We ran PBEsol on HSE06 geometries on Al on Si's site next to S on Si's site in diamond cubic Si in Fd-3m (charge 0, spin 1/2, about Cs symmetry, nucleus: S with 2 Si at 2.30 Å and 1 Al at 2.43 Å, part of the defect, 2.76 Å from the atom with the most spin) and found that its e²Qq/h of ³³S is 11.2 MHz and its net unpaired spin inside the atomic Voronoi polyhedron is 0.053 electrons. When S on O's site in monoclinic HfO2 in P21/c (charge +3, spin 1/2, on the O site with 3 Hf at a mean 2.08 Å, about C1 symmetry, nucleus: S with 2 O at 1.70 to 1.98 Å and 3 Hf at 2.49 to 2.84 Å, part of the defect and with the most spin) is calculated with DD-PBE0 on HSE06 geometries (remark: this charge is never the stable one; the sign means little, as η is near 1), the e²Qq/h of ³³S is -50.9 MHz.